Task: estimate the optB88-vdW//rev-vdW-DF2 result for the reaction Mo(N(CH3)2)3* → Mo(N(CH3)2)2* + N(CH3)2* on Mo(110) (remark: the same calculation in rev-vdW-DF2 missed its lab check).
Answer: intrinsic activation energy of the surface step, from the adsorbed reactant 0.54 eV

Task: estimate the optB88-vdW//rev-vdW-DF2 result for the reaction RuO(OH)* → RuO* + OH* on Ru(0001) (remark: the same calculation in rev-vdW-DF2 missed its lab check).
Answer: intrinsic activation energy of the surface step, from the adsorbed reactant 0.72 eV

Q: What does RPBE//rev-vdW-DF2 give for the dissociation of adsorbed CH3CHC(O)CHCHC into adsorbed CH2CHC(O)CHCHC and H on Rh(211)?
A: The intrinsic activation energy of the surface step, from the adsorbed reactant is 0.44 eV.